Calculated properties

Li5AlSi2O8 (C2) / G0W0 from r²SCAN / calculated QP gap at the G0W0 level 8.42 eV
MgIn2Te4 (I-4) / G0W0 from r²SCAN / calculated QP gap at the G0W0 level 2.36 eV
orthorhombic Ca3 N3 V1 (Cmcm) / G0W0 from r²SCAN / calculated QP gap at the G0W0 level 1.67 eV
tetragonal Al1 Ga1 Sb2 (I-42d) / G0W0 from r²SCAN / calculated QP gap at the G0W0 level 1.56 eV
orthorhombic carbon (Immm) / G0W0 from r²SCAN / calculated QP gap at the G0W0 level 1.77 eV; vs measured: C (diamond, Fd-3m): band gap = 5.5 eV (298 K)
monoclinic gallium oxide (Cc) / G0W0 from r²SCAN / calculated QP gap at the G0W0 level 4.82 eV; vs measured: Ga2O3 (β, monoclinic): band gap = 4.6 eV (direct, approximate)
orthorhombic O5 Sc2 Ti1 (Cmc21) / G0W0 from r²SCAN / calculated QP gap at the G0W0 level 5.52 eV
monoclinic O4 Pb1 Zr1 (P2/c) / G0W0 from r²SCAN / calculated QP gap at the G0W0 level 3.37 eV